DFT results

band alignment (HSE06, as a correction to r2SCAN+rVV10) gives the (010) surface of Ta3O6N (space group Cm) a minimum band offset relative to GaAs (HSE06) of -0.40 eV, a HSE06 valence band offset (hole barrier) from GaAs at the most stable surface of 2.32 eV and a HSE06 CBO vs. GaAs at the lowest-energy facet of -0.40 eV.